First-principles data

Within r2SCAN+rVV10//rev-vdW-DF2, the reaction MoHCp(CO)3* → MoH(CO)3* + (Cp)* on Mo(110) (remark: the same calculation in rev-vdW-DF2 missed its lab check; it probably has a faster way to split; only an estimate, as no saddle converged; further bonds break past the saddle) is found to have a reaction barrier measured from the adsorbed reactant of 2.58 eV and a transition-state energy relative to the gas-phase reactant of -3.40 eV.
Within r2SCAN+rVV10, m-phase HfO₂ (P21/c) containing lutetium at 3.12% and tantalum at 3.12% of all cations (stress-free, one quasi-random Hf30LuTaO64 cell) is found to have an average clamped static dielectric constant of 17.5, a smallest principal component of the clamped static dielectric tensor of 14.3, an intermediate principal static κ at fixed strain of 18.3 and a maximum principal value of the clamped static dielectric tensor (constant strain) of 20.0.
Within r2SCAN+rVV10, polar orthorhombic (Pca21) HfO₂ (stress-free, single domain, axis 1 the long one and 3 along the polarization as counted from fluorite) (remark: not checked against measurements) is found to have a second-order elastic constant C44 of 99 GPa, a second-order elastic constant C55 of 100 GPa and a second-order elastic constant C66 of 143 GPa.
Within LDA, tetragonal ZrO₂:Ce (P42/nmc, Ce at 18.8% of cations) (stress-free, one quasi-random Zr26Ce6O64 cell) (remark: not checked against measurements) is found to have an orientationally averaged ε∞ of 6.07.